Calculations on Cs2ClF (space group P4/mmm) with DFT (r2SCAN) (remark: doubtful: the cell and its end members may not have kept one structure) yield a CsF–CsCl mixing energy (Fm-3m endmembers as reference) of 101.5 meV atom⁻¹.